{"compound": "Al(CH3)3 adsorbed on Al-terminated Al3Ta(110) precovered with 7.2 Br per nm²", "system": "1.4 nm² cell", "method": "r2SCAN+rVV10//rev-vdW-DF2", "remark": "the same calculation in rev-vdW-DF2 missed its lab check on clean surfaces; the surface itself rearranges; the layer rearranges into a lower form than its reference; an adsorbed state may be short-lived; the layer has a lower arrangement that the search missed; may include a further rebuilding of the surface; it binds differently on the clean surface", "ΔE_ads relative to the clean surface (positive = weaker adsorption) [eV]": 0.72}
{"compound": "Co(CO)3(NO) on Co/Si-terminated CoSi(100) with 12.8 preadsorbed H atoms/nm²", "system": "A = 1.17 nm²", "method": "rev-vdW-DF2", "remark": "this method missed its lab check on clean surfaces; the layer rearranges into a higher form than its reference, and a lower one may exist; an adsorbed state may be short-lived; it may split as it lands; a pose with a barely broken bond is lower", "ΔE_ads relative to the clean surface (positive = weaker adsorption) [eV]": 1.23}
{"compound": "N2H4 on C6H6-precovered Mo(321) (1.2 C6H6/nm²)", "system": "A = 1.67 nm²", "method": "optB88-vdW//rev-vdW-DF2", "remark": "the same calculation in rev-vdW-DF2 missed its lab check on clean surfaces; the clean surface's cell may differ in width", "ΔE_ads relative to the clean surface (positive = weaker adsorption) [eV]": 0.11}
{"compound": "Ru(PhEt)(chd) adsorbed on Ru(10-15) precovered with 5.9 CO per nm²", "system": "1.69 nm² cell, PhEt: ethylbenzene, chd: 1,3-cyclohexadiene", "method": "rev-vdW-DF2", "remark": "this method missed its lab check on clean surfaces; a bond is so stretched that an adsorbate may be little more than its pieces; an adsorbate's ring lies on the surface, and has nearly left its metal; an adsorbed state may be short-lived", "ΔE_ads relative to the clean surface (positive = weaker adsorption) [eV]": 1.00}
{"compound": "Ni(CH2CHCH2)Cp adsorbed on Ni-terminated δ-Ni2Si(100) (axes b < a < c) precovered with 7.6 H per nm²", "system": "A = 1.05 nm²", "method": "rev-vdW-DF2", "remark": "this method missed its lab check on clean surfaces; it binds differently on the clean surface", "ΔE_ads relative to the clean surface (positive = weaker adsorption) [eV]": 1.35}
{"compound": "RhCp(CO)2 adsorbed on Rh(211) precovered with 7.3 CO per nm²", "system": "A = 1.78 nm²", "method": "r2SCAN+rVV10//rev-vdW-DF2", "remark": "the same calculation in rev-vdW-DF2 missed its lab check on clean surfaces; a bond is so stretched that an adsorbate may be little more than its pieces; it may split as it lands; the slab's lower magnetic state isn't used", "ΔE_ads relative to the clean surface (positive = weaker adsorption) [eV]": 1.27}
{"compound": "Ir(C2H4)2Cp adsorbed on Ir(111) precovered with 1.9 (Cp) per nm²", "system": "A = 1.61 nm²", "method": "optB88-vdW//rev-vdW-DF2", "remark": "the same calculation in rev-vdW-DF2 missed its lab check on clean surfaces; the layer has a lower arrangement that the search missed; it binds differently on the clean surface", "ΔE_ads relative to the clean surface (positive = weaker adsorption) [eV]": -0.10}
{"compound": "Si3H8 on MnP-type RhSi(011) (axes b < a < c), Si termination, precovered with 12.6 Si per nm²", "system": "A = 1.58 nm²", "method": "RPBE//rev-vdW-DF2", "remark": "the same calculation in rev-vdW-DF2 missed its lab check on clean surfaces; an adsorbed state may be short-lived; it may split as it lands; the search may have missed a lower arrangement of the layer; it binds differently on the clean surface", "ΔE_ads relative to the clean surface (positive = weaker adsorption) [eV]": 0.16}
{"compound": "Si2Cl6 adsorbed on Si-terminated CoSi2(111) precovered with 2.7 (EtCp) per nm²", "system": "A = 1.49 nm²", "method": "RPBE//rev-vdW-DF2", "remark": "the same calculation in rev-vdW-DF2 missed its lab check on clean surfaces; the clean surface's cell may differ in width", "ΔE_ads relative to the clean surface (positive = weaker adsorption) [eV]": 0.00}
{"compound": "Al(CH3)2Cl adsorbate on the Al-terminated θ-CuAl2(001) surface carrying 2.2 hfac nm⁻²", "system": "1.83 nm² cell, hfac: hexafluoroacetylacetonate", "method": "rev-vdW-DF2", "remark": "this method missed its lab check on clean surfaces; the layer rearranges into a lower form than its reference; the layer has a lower arrangement that the search missed; the search may have missed a lower arrangement of the layer; the clean surface's cell may differ in width; it binds differently on the clean surface", "ΔE_ads relative to the clean surface (positive = weaker adsorption) [eV]": 0.43}
{"compound": "Ti(C6H6)2/C54-TiSi2(111) (Si termination, Cl precoverage 8.8 nm⁻²)", "system": "A = 1.82 nm²", "method": "r2SCAN+rVV10//rev-vdW-DF2", "remark": "the same calculation in rev-vdW-DF2 missed its lab check on clean surfaces; the surface itself rearranges; an adsorbed state may be short-lived; the layer has a lower arrangement that the search missed; may include a further rebuilding of the surface; it binds differently on the clean surface", "ΔE_ads relative to the clean surface (positive = weaker adsorption) [eV]": -0.28}
{"compound": "Si3H8 coadsorbed with a pre-existing acetylacetonate adlayer (1.9 acac per nm²) on a Ni/Si-terminated NiSi(111) slab", "system": "1.54 nm² cell, acac: acetylacetonate", "method": "rev-vdW-DF2", "remark": "this method missed its lab check on clean surfaces; an adsorbed state may be short-lived; the clean surface's cell may differ in width", "ΔE_ads relative to the clean surface (positive = weaker adsorption) [eV]": 0.08}
{"compound": "MoI4 on Si-terminated tetragonal MoSi2(112) with 5.6 preadsorbed I atoms per nm²", "system": "A = 1.24 nm²", "method": "rev-vdW-DF2", "remark": "this method missed its lab check on clean surfaces; the surface itself rearranges; an adsorbed state may be short-lived; it may split as it lands; the search may have missed a lower arrangement of the layer; it binds differently on the clean surface", "ΔE_ads relative to the clean surface (positive = weaker adsorption) [eV]": 2.91}
{"compound": "AlCl3 on Al/Sc-terminated Al3Sc(111) with 8.6 preadsorbed Cl atoms/nm²", "system": "A = 1.16 nm²", "method": "RPBE//rev-vdW-DF2", "remark": "the same calculation in rev-vdW-DF2 missed its lab check on clean surfaces; an adsorbed state may be short-lived; it binds differently on the clean surface", "ΔE_ads relative to the clean surface (positive = weaker adsorption) [eV]": 1.09}
{"compound": "Al(CH3)3 adsorbed on Al-terminated RuAl(100) precovered with 3.1 (Cp) per nm²", "system": "1.61 nm² cell", "method": "rev-vdW-DF2", "remark": "this method missed its lab check on clean surfaces; the clean surface's cell may differ in width; it binds differently on the clean surface", "ΔE_ads relative to the clean surface (positive = weaker adsorption) [eV]": 0.83}
{"compound": "CH3 adsorbed on Al/Ni-terminated NiAl(110) precovered with 3.0 (EtCp) per nm²", "system": "1.64 nm² cell", "method": "RPBE//rev-vdW-DF2", "remark": "the same calculation in rev-vdW-DF2 missed its lab check on clean surfaces; the clean surface's cell may differ in width", "ΔE_ads relative to the clean surface (positive = weaker adsorption) [eV]": -0.44}